Cd1 Cu3 In1 Zn1 (R3m, no. 160) was studied in r²SCAN, where its formation enthalpy equals -0.07 eV/atom.